DFT results

Crystal; Space group; Method; net magnetic moment μ [Bohr magnetons per atom]
Cr2FeSeS3; Cm; DFT (r2SCAN); 0.29
CuS2O7; P-1; r²SCAN+U; 0.00
Np2PbRb2Se6; C2/m; r²SCAN+rVV10; 0.00
Al8Mn4Gd; I4/mmm; DFT (r2SCAN); 0.29
Sr2Fe3O3Se2; Pbam; DFT (r2SCAN); 0.00
Mn2Na2OSe2; I4/mmm; DFT (r2SCAN); 0.00
PbMn5Cl12; C2/m; r²SCAN+U+rVV10; 0.28
CoFeLa2; R3m; r²SCAN+rVV10; 0.84
FeTlBr4; Pnna; r²SCAN+U+rVV10; 0.00
Ba4SnP; P4/mmm; DFT (r2SCAN); 0.15
Rh2Ca5Sb; I4/mcm; DFT (r2SCAN); 0.06
CrSiTe4; C2/m; r²SCAN+rVV10; 0.00